Computed values

Q: What does HSE06 on r2SCAN+rVV10 geometries give for a 4-monolayer-thick WS$_2$ nanosheet in an AbA-BcB-AbA-BaB arrangement (site letters run upward through the stack, cations lowercase and anions uppercase) (remark: not checked against measurements)?
A: The calculated band gap is 1.73 eV.

Q: What does HSE06-D3//r2SCAN+rVV10 give for NEt3 adsorbed on dried amorphous SiO2, with strained, exposed Si and 1.4 free OH per nm² (coverage 0.69 per nm², intact) (remark: the same calculation in r2SCAN+rVV10 missed its lab check; one small patch, and a learned potential made the glass; the surface is metastable, as it has a lower form)?
A: The adsorption energy (negative if bound) is -1.77 eV.

Q: What does ωB97M-V//ωB97X-D3(BJ) give for the gas-phase dissociation AlMe2(SMe)⁻ → AlMe(SMe)⁻ + CH3 (remark: not checked against measurements)?
A: The dissociation energy at 0 K is 2.16 eV.

Task: estimate the DFT (LDA) result for strontium-doped HfO$_2$, monoclinic P21/c polymorph, 3.12% cation-site substitution, 1.56% of O sites vacant as compensation (Hf$_{31}$SrO$_{63}$ SQS supercell, one configuration, matched to the polar phase's (001) plane at 0% biaxial strain, own lowest-energy orientation) (remark: not checked against measurements).
Answer: shortest edge of the pseudocubic cell 4.982 Å, middle edge of the pseudocubic cell 5.193 Å and longest edge of the pseudocubic cell 5.220 Å

Task: estimate the DFT-HSE06 result for an O vacancy near the interface of m-HfO$_2$(001) on a-SiO$_2$ (1.5 Å into the monoclinic HfO2 from interface 1, total charge 0, reaction: the O vacancy + H2 → 2 H on its cations) (remark: one path at one site in one model; the H2 is bound to the site; the start is hardly a minimum; not checked against measurements).
Answer: forward barrier 0.01 eV and reaction energy (final less initial state) -1.37 eV

Task: estimate the DFT-r2SCAN result for the phosphorus interstitial (P$_{i}$) in NiAl intermetallic (space group Pm$\bar{3}$m, #221) (another low-energy site, P with 4 Ni and 2 Al neighbors, 1.41 Å from the nearest ideal Ni lattice position).
Answer: Bader charge of P -1.51 e and Bader volume of P 16.6 Å³

Task: estimate the DFT-r2SCAN result for a substitutional nickel atom (Ni$_{C}$) in diamond (C) (lowest-energy configuration for each charge state).
Answer: lowest principal value of the elastic dipole (positive if it expands the crystal) (charge +1, Fermi level at the valence band top) 17.3 eV, middle principal value of the elastic dipole (positive if it expands the crystal) (charge +1, Fermi level at the valence band top) 17.5 eV and highest principal value of the elastic dipole (positive if it expands the crystal) (charge +1, Fermi level at the valence band top) 31.7 eV

Q: What does B2GP-PLYP-D3(BJ)//ωB97X-D3(BJ) give for gaseous CH (name: methylidyne)?
A: The adiabatic ionization energy is 10.78 eV and the adiabatic electron affinity is 1.19 eV.

Q: What does RPBE give for diffusion of the Si self-interstitial along the coincidence interface of B20 CoSi(001) with Ru(0001) (5:15 surface unit cells, twist angle 11.6°, in-plane strain in Ru of 2.5% and -1.4%) (remark: the same calculation in r2SCAN missed its lab check; an idealized interface; not relaxed in its magnetic state; the defect's lowest form includes an antisite, and might come apart; the interface was relaxed in a higher electronic state)?
A: The migration barrier in the easiest direction minus the bulk's is 1.13 eV and the migration barrier in the easiest direction minus the bulk's, plus the segregation energy is -3.51 eV.

Q: What does transition-state theory on CCSD(T)//PBE0-D3(BJ) give for the gas-phase reaction PH2(OEt) → PH2(OH) + C2H4 (remark: not checked against measurements)?
A: The log10 of the high-pressure rate constant in s⁻¹ (200 °C) is -15.9, the log10 of the high-pressure rate constant in s⁻¹ (300 °C) is -10.7 and the log10 of the high-pressure rate constant in s⁻¹ (400 °C) is -7.0.

Q: What does r2SCAN with half a core hole give for an O atom (of a hydroxyl; neighbours Ga at 1.87 Å (which has 4 O), Ga at 1.94 Å (6 O); H at 1.007 Å; 1.01 Å from the defect) at interstitial H (charge +1; as a hydroxyl; nearest metals Ga at 2.3 Å, In at 2.4 Å, Ga at 2.5 Å, Ga at 2.8 Å and In at 3.0 Å) in amorphous InGaZnO_x (In/Ga/Zn molar ratio 2/1/1) (broadened by 1 eV, energy scale aligned to the experimental peak of ZnO) (remark: such values missed their lab check; a learned potential made the glass)?
A: The onset of the O K-edge absorption (where the cross-section reaches 0.25 Mb) is 534.31 eV, the centroid of the O K-edge absorption (over 528 to 548 eV) is 540.95 eV and the peak energy of the O K-edge absorption (the only peak) is 541.8 eV.

Q: What does DFT-r2SCAN give for an O atom (bonded to 4 In; 2.29 Å from the defect) at interstitial H (charge +1; as a hydroxyl; nearest metals In at 2.5 Å, In at 2.6 Å, In at 2.6 Å, In at 2.9 Å and In at 3.1 Å) in amorphous InGaZnO_x (In/Ga/Zn molar ratio 10/1/1) (remark: such values missed their lab check; a learned potential made the glass; the sign means little, as η is near 1)?
A: The quadrupole coupling C_Q of ¹⁷O is 1.86 MHz and the field-gradient asymmetry η is 0.95.

Task: estimate the LAK on r2SCAN geometries result for an O atom (bonded to 2 Ga and 1 Zn; 2.77 Å from the defect) at interstitial H (charge -1; as H on metal; nearest metals Zn at 1.7 Å, In at 1.9 Å, Zn at 2.7 Å, Ga at 2.9 Å and Zn at 3.4 Å) in amorphous In-Ga-Zn oxide (In:Ga:Zn = 1:1:2) (remark: such values missed their lab check; a learned potential made the glass; usually not the lowest form at this charge; includes a lasting rearrangement of the glass).
Answer: quadrupole coupling C_Q of ¹⁷O 5.37 MHz

Task: estimate the B3LYP-D4/C-PCM result for the intermediate in the aqueous cleavage of the Si-N bond of Si(CH2SiH3)(OH)2-NHSiH3 (a cluster model of SiCN) by OH⁻ (3 further explicit waters, etchant at 1 mol/L, associative path; at this point: adduct).
Answer: Si-N distance (bond to the leaving group) 1.767 Å

Q: What does r2SCAN+rVV10 give for a freestanding (101)-oriented tetragonal HfO$_2$ (P42/nmc) thin film with a thickness of 3 cation layers (planes indexed using lattice constants 3.6, 3.6, 5.2 Å, after adsorption of 4 H$_2$O on each face of the 45 Å² cell) (remark: not checked against measurements; it may have no barrier to the lower form; only metastable)?
A: The spacing between cation layers 1 and 2 (counted from the surface, mean of both faces) is 2.982 Å.

Task: estimate the LAK on r2SCAN geometries result for an O atom (neighbours Ga at 1.84 Å (which has 4 O), Zn at 1.88 Å (3 O), Ga at 1.98 Å (3 O); 3.1 Å from the defect) at an O vacancy (charge 0; the missing O was bonded to 1 Ga and 2 Zn; nearest metals Ga at 1.5 Å, Zn at 1.7 Å, Zn at 2.8 Å, In at 3.1 Å and Ga at 3.6 Å) in amorphous InGaZnO4 of low density (4.75 g/cm³) (remark: such values missed their lab check; a learned potential made the glass).
Answer: quadrupole coupling C_Q of ¹⁷O 4.82 MHz and field-gradient asymmetry η 0.37

Task: estimate the HSE06 on r2SCAN geometries result for an O atom (bonded to 2 Ga and 1 Zn at 1.83 to 1.93 Å) in amorphous In-Ga-Zn oxide (In:Ga:Zn = 2:2:1) (defect-free, quenched sample 3) (remark: such values missed their lab check; a learned potential made the glass).
Answer: quadrupole coupling C_Q of ¹⁷O 5.08 MHz

Q: What does DLPNO-CCSD(T)/CBS//B3LYP-D4 plus ωB97M-V/SMD solvation give for the solution-phase reaction HBr + Ga(OH)$_2$(OGa(OH)$_2$(H$_2$O))(H$_2$O) → GaBr(OH)$_2$(H$_2$O) + Ga(OH)$_3$(H$_2$O) (H2O solvent) (1 mol dm⁻³ in pure water, undissociated forms, no explicit solvent) (remark: checked against only a few measurements)?
A: The Gibbs energy of reaction at 25 °C is -36.8 kJ/mol.

Q: What does DFT-r2SCAN give for Ir (space group Fm-3m) (in shear on (111) along [11-2], other stresses relaxed)?
A: The stiffness of the softest long-wavelength acoustic wave (at 7% shear strain) is 148.0 GPa and the stiffness of the softest long-wavelength acoustic wave (at 10.5% shear strain) is 96.5 GPa.

Q: What does transition-state theory on r2SCAN+rVV10 give for the reaction C6H17N2Si* + H2 → SiMe2(NMe2)2 + H* at a full inhibitor layer of bis(dimethylamino)dimethylsilane (bound by SiMe2(NMe2)2 → SiC6H17N2* + ½ H2; 0.7 per nm²) on clean cobalt (0001) surface (1.47 nm² supercell, gas pressure 10 Pa) (remark: this method missed its lab check on layers' densities and losses; a higher saddle may lie on the way; includes a rearrangement of the surface)?
A: The Arrhenius activation energy of the reaction from the adsorbed state (250 °C) is 0.44 eV, the log10 of the prefactor of the reaction from the adsorbed state in s⁻¹ (250 °C) is 15.4 and the log10 of the rate constant of the reaction from the adsorbed state in s⁻¹ (250 °C) is 11.2.

Task: estimate the r2SCAN-D4//ωB97X-D3(BJ) result for the complex formed between SiCl$_3$(CH$_2$CH$_2$CH$_3$) and Si(NH$_2$)(OSiH$_3$)$_3$ before they react in the gas phase to yield Si(OSiH$_3$)$_3$(NHSiCl$_2$(CH$_2$CH$_2$CH$_3$)) and HCl (singlet; second reactant: a molecular model of an amino group on oxide; surface modeled: silicon oxynitride) (remark: not checked against measurements).
Answer: enthalpy at 298 K relative to the separated reactants -21.6 kJ/mol

Task: estimate the PBE0-D3(BJ) on r2SCAN+rVV10 geometries result for one He atom in amorphous SiBCN with 8% H (modelled as Si28B24N54C8H10) (at one cell's bottleneck, in a ring of 4 Si, 5 B and 9 N atoms, centred 1.82 Å from the nearest atom of the undisturbed glass, closest contact He to H 1.91 Å) (remark: not checked against measurements; the glass is a bond-switching model).
Answer: barrier to permeation (highest point of the easiest path through the glass, relative to the free gas) 0.09 eV and barrier to diffusion (highest point of the easiest path through the glass, relative to the lowest site) 0.15 eV

Task: estimate the r2SCAN + Boltzmann transport with a constant relaxation time result for Zr3Al (space group Pm-3m) (r2SCAN structure) (remark: this method missed its lab check on Hall coefficients for a constant mean free path; the mean Hall coefficient's sign depends on the scattering that is assumed).
Answer: ordinary weak-field Hall coefficient at 295 K (negative if electron-like) 2.05 ×10⁻¹⁰ m³/C

Q: What does DFT (LDA) give for (Nd, F)-codoped TiO$_2$ in the α-PbO$_2$ structure (1 Nd_Ti + 1 F_O in 8 f.u.) (energetically preferred among sampled configurations, mechanically free) (remark: the same calculation in r2SCAN+rVV10 missed its lab check; the rutile cell is partly reconstructed; the α-PbO2-type cell is partly reconstructed; these methods wrongly put other TiO2 phases below rutile; the α-PbO2-type cell's phonons weren't tested)?
A: The energy relative to the rutile phase is -83.6 meV per formula unit.

Q: What does ωB97M-V//ωB97X-D3(BJ) give for the gas-phase dissociation iPr-fmd⁺ (rearranged) → (CH3)2CHNCNCH(CH3)2⁺ + H (parent molecule: the neutral radical of the N,N'-diisopropylformamidinato ligand) (remark: not checked against measurements)?
A: The dissociation energy at 0 K is 4.16 eV.

Q: What does RPBE give for a dangling bond of O3≡Ge• type near the Ge(001)/GeO$_2$ interface (3.7 Å into the amorphous GeO2 from interface 2, total charge 0, reaction: Ge-H → bare Ge + H on a nearby anion) (remark: one path at one site in one model; not checked against measurements)?
A: The forward barrier is 0.78 eV, the reverse barrier is 0.02 eV and the reaction energy (final less initial state) is 0.76 eV.

Q: What does DFT-r2SCAN give for a defect pair of the hydrogen interstitial and phosphorus substituting for nitrogen (H$_{i}$–P$_{N}$) in wurtzite GaN (charge -1, Cs symmetry, local vibrational mode: the highest of 3, mainly a stretch of Ga-H)?
A: The harmonic wavenumber is 1810 cm-1 and the harmonic wavenumber (D in place of the defect's H) is 1293 cm-1.

Q: What does DFT-r2SCAN give for interstitial F in amorphous Ga-Zn oxide (Ga:Zn = 1:5) (at a site where it rests at charge -1 as a fluoride ion, with F bonded to Zn at 1.93 Å, Zn at 1.99 Å, Fermi level at the conduction band minimum, against ½F2) (remark: a learned potential made the glass; not checked against measurements; one site in one model)?
A: The formation energy (charge -1) is -3.33 eV.

Task: estimate the DFT-PBEsol result for V_Si on Si-terminated C40-VSi$_2$(10$\bar{1}$2) (unreconstructed surface, lowest-energy termination) (remark: not checked against measurements; uses lower magnetic states in which it wasn't relaxed; this ideal face wouldn't be stable in equilibrium).
Answer: effective formation energy (against the bulk, stoichiometric crystal at 300 °C) 0.81 eV

Q: What does DFT-HSE06 give for a defect pair of a missing nitrogen atom and an oxygen-on-nitrogen antisite (v$_{N}$–O$_{N}$) in Si$_2$N$_2$O (space group Cmc2$_1$, #36) (lowest-energy configuration for each charge state) (remark: not checked against measurements)?
A: The lowest principal value of the elastic dipole (positive if it expands the crystal) (charge 0) is -20.5 eV, the middle principal value of the elastic dipole (positive if it expands the crystal) (charge 0) is 0.6 eV and the highest principal value of the elastic dipole (positive if it expands the crystal) (charge 0) is 12.7 eV.

Q: What does r2SCAN + Boltzmann transport with a constant mean free path give for V$_3$Zn$_2$N (vanadium zinc nitride) (space group P4$_1$32, #213) (r2SCAN lattice parameters and atomic positions) (remark: not checked against measurements)?
A: The transverse orbital magnetoresistance Δρ/ρ (averaged over three axes, with field times mean free path at 100 T nm) is 4.1 %, the transverse orbital magnetoresistance Δρ/ρ (averaged over three axes, with field times mean free path at 1000 T nm) is 110 %, the longitudinal orbital magnetoresistance Δρ/ρ (averaged over three axes, with field times mean free path at 100 T nm) is 2.4 % and the longitudinal orbital magnetoresistance Δρ/ρ (averaged over three axes, with field times mean free path at 1000 T nm) is 39 %.

Q: What does r2SCAN+rVV10 give for an N atom (bonded to 2 C and Ge; one of 4 alike) of gaseous tetrakis(dimethylamino)germane (Ge(NMe2)4) (isolated-molecule calculation)?
A: The bond length N-C is 1.45 Å and the bond length N-Ge is 1.84 Å.